Be3Zn3S5Se (P3m1) / rev-vdW-DF2 / computed bandgap energy 2.08 eV